Computed values

Task: estimate the HSE result for Li<sub>3</sub>Ba<sub>5</sub>Ag<sub>2</sub>Te<sub>5</sub>F<sub>5</sub> in P-4, tetragonal.
Answer: net magnetization 0.00 μB per atom

Q: What does r²SCAN give for In<sub>5</sub>Al<sub>7</sub>N<sub>7</sub> in Cm, monoclinic?
A: The ΔE<sub>f</sub> is -1.16 eV/atom.

Q: What does r²SCAN give for ScMgGe<sub>2</sub> in Cmcm, orthorhombic?
A: The net magnetization is 0.00 μB per atom.

Q: What does r2SCAN+rVV10 give for the (102) surface plane of ordered PtGa<sub>0.5</sub>Al<sub>0.5</sub> in P2<sub>1</sub>, monoclinic?
A: The E<sub>vac</sub> − E<sub>F</sub> is 4.93 eV.